We ran HSE06-D3(BJ)//r²SCAN+rVV10 with a ωB97M-V cluster correction on the reaction O-InMe2* + OH → O-InMe(OH)* + Me (ligand's substitution by a radical; following O-H* + InMe3 → O-InMe2* + CH4; the grafted In is bonded to one O and one OH of the surface) on α-cristobalite SiO$_{2}$(101) surface with 4.9 single silanol groups/nm² (A$_{cell}$ = 1.63 nm²) (remark: not checked against measurements; no saddle was found; the barrier from the intact adsorbed state is unknown) and found that its overall activation energy (maximum energy increase from any state to any later state, including desorption) is 0.27 eV.

We ran RPBE//r²SCAN+rVV10 on the reaction O-H* + O-Hf(NEtMe)3* → (O)2Hf(NEtMe)2* + HNEtMe (later ligand exchange; following O-H* + Hf(NEtMe)4 → O-Hf(NEtMe)3* + HNEtMe; the grafted Hf is bonded to two O of the surface) on hydroxylated m-HfO$_{2}$(-111) (2.3 terminal OH nm⁻², 2.3 bridging OH nm⁻²) (in-plane supercell area 1.31 nm²) (remark: r2SCAN+rVV10 missed its lab check on barriers; a higher saddle may lie on the way; the path ends above the lowest product, and the step's own rise may be far lower) and found that its overall activation energy, largest rise from any state to a later one, with desorption included is 0.92 eV.